r²SCAN ΔSCF on r²SCAN+rVV10 geometries predicts that a surface O atom (bonded to Hf, and to N of the adsorbate; 0.4 Å above the adsorbate-free surface's top heavy atom; one of 2 alike) beside reacted NF3 (split into N (on O) and 3 × F (on Hf)) on bare monoclinic HfO2(001) (coverage 0.95 per nm²) (remark: its lab check passed, but had no case like this; the surface is metastable, as it has a lower form; other products may be lower; less sure, as electrons probably drifted into a level that the hole pulls down) has an O 1s BE (vs. E$_{vac}$ of the adsorbate-free surface, one-point calibration to experiment) of 538.59 eV, an O 1s core-level shift with respect to the substrate line of 2.54 eV and a final-state contribution to the O 1s core-level shift relative to the substrate peak of 0.71 eV. PBEsol ΔSCF on r²SCAN+rVV10 geometries gives a surface O atom (bonded to Si, and to La of the adsorbate; level with the adsorbate-free surface's top heavy atom) beside the adsorbed product of the step O-La(C5H5)2* + O3 → O-La(C5H5)(C5H5O3)* (earlier: LaCp3 binds at O-H and loses Cp as CpH) on α-cristobalite SiO2(101) with 4.9 single silanols per nm² (coverage 0.61 per nm²) (remark: its lab check passed, but had no case like this; the product may have lower forms) an O 1s BE (vs. E$_{vac}$ of the adsorbate-free surface, one-point calibration to experiment) of 535.79 eV and an O 1s core-level shift with respect to the substrate line of -2.15 eV. PBEsol ΔSCF on r²SCAN+rVV10 geometries gives an O atom (in C5HF6O2; bonded to C, and to Zn of the surface) of reacted hexafluoroacetylacetone (enol) (split into C5HF6O2 (on Zn) and H (on O)) on hydroxylated wurtzite ZnO(10$\bar{1}$0) with 3.0 terminal OH, 3.0 bridging OH and 3.0 H$_2$O per nm² (coverage = 0.75/nm2) (remark: its lab check passed, but had no case like this; other products may be lower) an O 1s BE (vs. E$_{vac}$ of the adsorbate-free surface, one-point calibration to experiment) of 536.56 eV and an O 1s core-level shift with respect to the substrate line of 1.52 eV.